Simulation summary

compound  symmetry  method  net spin moment [Bohr magnetons per atom]
TlCoF4  C2/c  r²SCAN+U  0.00
AlCrF6  P-31c, no. 163  r²SCAN+U  0.00